{"formula": "Sc2Co4SnGe", "sg": "P4/nmm", "xc": "DFT (PBEsol)", "lowest q = 0 optical phonon frequency ν_opt (minus sign if imaginary) [cm^-1]": 87.27}
{"formula": "YSc2S3", "sg": "P-3m1", "xc": "DFT-LDA", "electronic DOS in a window of about ±0.2 eV centered on the Fermi energy [states/eV per atom]": 0.510}
{"formula": "SrTe3", "sg": "P-421m", "xc": "DFT (PBEsol)", "compression modulus [GPa]": 37}
{"formula": "Mg4Pd3In", "sg": "P4/mmm", "xc": "r2SCAN meta-GGA", "heat of formation [eV/atom]": -0.6}
{"formula": "CdCoC4N4Se4", "sg": "I-4", "xc": "r2SCAN meta-GGA", "remark": "doubtful", "hole effective mass (harmonic mean over directions) [m0]": 2.753}
{"formula": "MgCrH6", "sg": "R-3", "xc": "DFT (PBEsol)", "electronic DOS in a window of about ±0.2 eV centered on the Fermi energy [states/eV per atom]": 0.112, "near-EF spin polarization [%]": -20.95, "largest atomic spin magnetic moment [μ_B]": 2.196}
{"formula": "Rh2ZnAuBi8", "sg": "I4/mmm", "xc": "DFT (PBEsol)", "electronic DOS in a window of about ±0.4 eV centered on the Fermi energy [states/eV per atom]": 0.349, "G_VRH [GPa]": 22.14, "VRH Young's modulus [GPa]": 60.81, "elastic stiffness coefficient c11 [GPa]": 134.2, "elastic stiffness coefficient c12 [GPa]": 55.38, "elastic stiffness coefficient c13 [GPa]": 56.03}
{"formula": "Ti2Fe2Rh2SiAl", "sg": "P-4m2", "xc": "r2SCAN meta-GGA", "net magnetization [μ_B/atom]": 0.1}
{"formula": "BaSr3Ti4O12", "sg": "Amm2", "xc": "rigid-ion Morse (force field)", "compression modulus [GPa]": 167}
{"formula": "ReNiSn", "sg": "F-43m", "xc": "DFT-LDA", "net magnetization [μ_B/atom]": 0.4}
{"formula": "Ba2CoPtN", "sg": "P4/mmm", "xc": "HSEsol", "remark": "not the ground state; doubtful", "calculated band gap [eV]": 0.0}
{"formula": "Sn3Br4I2", "sg": "P-3m1", "case": "+2% equibiaxial strain in (0001), other strain components zero", "xc": "r²SCAN+rVV10", "hole effective mass (harmonic mean over directions) [m0]": 1.188, "E_strain [meV atom⁻¹]": 3.520, "avg. in-plane stress (+ = tension) [GPa]": 0.793}
{"formula": "In4Ga2P5As", "sg": "P3m1", "case": "+4.5% uniaxial strain along [1-100], other dimensions held", "xc": "HSE06 hybrid DFT", "calculated band gap [eV]": 0.6}
{"formula": "Hf4TiS5Se5", "sg": "P3m1", "case": "+1% biaxial strain in the (0001) plane", "xc": "r²SCAN+D3(BJ)", "relative change in the (0001) interplanar spacing [%]": -0.459}
{"formula": "magnesium aluminate", "sg": "Cmce", "xc": "DFT (PBEsol)", "remark": "doubtful", "hole effective mass (harmonic mean over directions) [m0]": 1.671}
{"formula": "B-Ta2O5", "sg": "C2/c", "case": "-2% biaxial strain in the (100) plane", "xc": "r2SCAN meta-GGA", "hole effective mass (harmonic mean over directions) [m0]": 3.784, "E_strain [meV atom⁻¹]": 9.786, "avg. in-plane stress (+ = tension) [GPa]": -6.347}